Simulation summary

We ran GFN1-xTB (tight binding) on In6SbAs4P (Cm) and found that its shear modulus (VRH average) is 13.82 GPa, its VRH-averaged elastic modulus E is 37.73 GPa, its Γ-point frequency of the computational cell's topmost phonon branch is 323.3 cm⁻¹, its ν<sub>H</sub> is 0.365, its estimated Vickers hardness (empirical correlation) is 2.087 GPa and its polycrystalline longitudinal sound velocity is 3.436 km/s.
We ran PET-MAD-S 1.6 (machine-learned potential) on tetragonal ordered Ta<sub>0.5</sub>Nb<sub>0.5</sub>Te<sub>4</sub> (P422) and found that its shear modulus (VRH average) is 19.31 GPa, its VRH-averaged elastic modulus E is 47.34 GPa, its Γ-point frequency of the computational cell's topmost phonon branch is 201.8 cm⁻¹, its ν<sub>H</sub> is 0.226, its polycrystalline longitudinal sound velocity is 2.775 km/s and its v<sub>t</sub> (polycrystal) is 1.651 km/s.
When trigonal TiMo<sub>3</sub>CN<sub>3</sub> (P3m1) is calculated with PET-MAD-S 1.6 (machine-learned potential), the shear modulus (VRH average) is 158.4 GPa, the VRH-averaged elastic modulus E is 396.8 GPa, the elastic stiffness c11 is 451.3 GPa, the elastic stiffness c12 is 158.2 GPa, the elastic stiffness c13 is 163.7 GPa and the elastic stiffness c33 is 539.4 GPa.
When trigonal K<sub>2</sub>Pb<sub>2</sub>Si<sub>2</sub>O<sub>7</sub> (P-3) is calculated with MACE-MPA-0 (machine-learned potential), the shear modulus (VRH average) is 21.25 GPa, the VRH-averaged elastic modulus E is 54.39 GPa, the elastic stiffness c11 is 94.49 GPa, the elastic stiffness c12 is 39.22 GPa, the elastic stiffness c13 is 10.24 GPa and the elastic stiffness c33 is 73.21 GPa.
When orthorhombic HfZr<sub>3</sub>Ge<sub>4</sub>Si<sub>4</sub> (C222) is calculated with PET-OMat-S (machine-learned potential), the shear modulus (VRH average) is 80.45 GPa, the VRH-averaged elastic modulus E is 196.7 GPa, the Γ-point frequency of the computational cell's topmost phonon branch is 319.3 cm⁻¹ and the mixing energy relative to ZrGeSi and HfGeSi in the F222 structure is -1.390 meV per atom.
When B2 CoAl is calculated with MEAM (force field), the shear modulus (VRH average) is 110.8 GPa, the VRH-averaged elastic modulus E is 270.8 GPa, the elastic stiffness c11 is 267.5 GPa, the elastic stiffness c12 is 110.1 GPa, the elastic stiffness c44 is 139.3 GPa and the ν<sub>H</sub> is 0.222. In the lab, it shows a Young's modulus of 294 GPa (B2).
We ran SevenNet-0 (machine-learned potential) on Ti4V4Mn4FeCo3 (I4mm) and found that its shear modulus (VRH average) is 41.50 GPa, its VRH-averaged elastic modulus E is 117.4 GPa, its Γ-point frequency of the computational cell's topmost phonon branch is 313.9 cm⁻¹, its mixing energy relative to TiVMnFe and TiVMnCo in the P4mm structure is 8.919 meV per atom, its ν<sub>H</sub> is 0.415 and its polycrystalline longitudinal sound velocity is 6.340 km/s.
When cubic BaSrTiSnO<sub>6</sub> (F-43m) is calculated with rigid-ion Morse (force field), the shear modulus (VRH average) is 90.58 GPa, the VRH-averaged elastic modulus E is 228.6 GPa, the Γ-point frequency of the computational cell's topmost phonon branch is 832.7 cm⁻¹, the ν<sub>H</sub> is 0.262, the polycrystalline longitudinal sound velocity is 6.734 km/s and the v<sub>t</sub> (polycrystal) is 3.825 km/s.
We ran PET-MAD-S 1.6 (machine-learned potential) on NbW3C4 (Pm-3m) and found that its shear modulus (VRH average) is 126.3 GPa, its VRH-averaged elastic modulus E is 334.9 GPa and its Γ-point frequency of the computational cell's topmost phonon branch is 550.2 cm⁻¹.
We ran PET-OMat-S (machine-learned potential) on orthorhombic RuIr<sub>2</sub>NiAl<sub>4</sub> (Pmmm) and found that its shear modulus (VRH average) is 115.0 GPa, its VRH-averaged elastic modulus E is 289.6 GPa, its Γ-point frequency of the computational cell's topmost phonon branch is 435.6 cm⁻¹, its ν<sub>H</sub> is 0.259, its polycrystalline longitudinal sound velocity is 5.883 km/s and its v<sub>t</sub> (polycrystal) is 3.355 km/s.
We ran MACE-MPA-0 (machine-learned potential) on tetragonal AlAg (P4/mmm) and found that its shear modulus (VRH average) is 13.84 GPa, its VRH-averaged elastic modulus E is 39.16 GPa, its enthalpy of mixing ΔH<sub>mix</sub> with respect to pure Fm-3m aluminum and Fm-3m silver is -16.88 meV per atom, its ν<sub>H</sub> is 0.415, its polycrystalline longitudinal sound velocity is 3.774 km/s and its v<sub>t</sub> (polycrystal) is 1.440 km/s.
We ran SevenNet-l3i5 (machine-learned potential) on TiSiN2O (Cc) and found that its shear modulus (VRH average) is 42.52 GPa, its VRH-averaged elastic modulus E is 113.7 GPa, its ν<sub>H</sub> is 0.337, its polycrystalline longitudinal sound velocity is 7.911 km/s, its v<sub>t</sub> (polycrystal) is 3.923 km/s and its Θ<sub>D</sub> (elastic) is 538.5 K.